Computed values

crystal; system; method; remark; ionization potential (IP) [eV]
cadmium(II) fluoride; sheet, uniaxial strain of +1.6% parallel to the shortest primitive vector; RPBE; -; 8.55
ZnSnO2; sheet; LDA; doubtful; 5.04